DFT results

Formula	System	Functional	Remark	min. Ru-O bond distance [Å]	Maximum bond distance r_max(Ru–O) [Å]	Ru–N(surf) bond length [Å]	Vertical position with respect to the top non-H surface atom prior to adsorption [Å]
clean (10-10) surface of GaN	Ru atom (in O4Ru; bonded to 4 O, and to N of the surface) of reacted RuO4 (split into O3Ru (on Ga and N) and O (on Ga)), areal coverage of 1.01 per square nanometer	r2SCAN+rVV10	other products may be lower	1.67	2.14	2.13	1.8